compound	case	functional	anomalous Hall conductivity (AHC) [S/cm]	anomalous Nernst conductivity αAN [A/(m K)]
Heusler Ru2FeSn	axis: c	PBE, intrinsic part, bands filled at 300 K	349	2.22